Computed values

formula  theory  Cu-Si distance (new bond in the first product) [Å]  Cu-Si Mayer bond order (new bond in the first product)  Hirshfeld charge on the Cu in the first product [e]  H-Cl distance (new bond in the second product) [Å]  H-Cl Mayer bond order (new bond in the second product)
gas-phase conversion of CuCl to Cu(SiCl<sub>3</sub>) via silylation by SiHCl<sub>3</sub> with release of HCl  ωB97X-D3(BJ)  2.23  1.04  0.30  1.28  0.99